First-principles data

We ran r2SCAN+rVV10 on orthorhombic TlMnPuSe3 [Cmcm] and found that its Tl-site Vzz is 3.98 ×10²¹ V/m², its asymmetry parameter η of the Tl EFG tensor is 0.71, its Mn-site Vzz is -3.27 ×10²¹ V/m², its asymmetry parameter η of the Mn EFG tensor is 0.45, its Mn NQCC (absolute value) is 26.1 MHz and its highest ν_NQR(Mn) is 7.55 MHz.